With ωB97M-V/SMD//B3LYP-D4 with no outer waters, we obtain for the neutral complex [VO(C4H4O6)(H2O)3] in water (distorted octahedral, doublet, ligand bound by 1 alcohol O and 1 carboxyl O, protonated at alcohol O and carboxyl O; ligand, in any protonation state: L-tartrate) an IAO-derived charge on the vanadium atom of 1.41 e, an IAO charge on the (2R,3R)-tartrate ligand of -1.22 e, an IAO atomic charge of the oxido ligand of -0.57 e, a ⟨q_IAO⟩ of the H₂O ligands of 0.13 e, an IAO partial charge of the most positively charged hydrogen atom of 0.444 e and a V spin population of 1.12.